With HSE06 on r²SCAN+rVV10 geometries, we obtain for an SnS-type monolayer of SnTe (at +2% strain along the zigzag axis with the other axis held, uniform polarization reversal at fixed lattice) (remark: not checked against measurements; not at this method's own saddle) a switching barrier of 5.69 meV per 4-atom cell.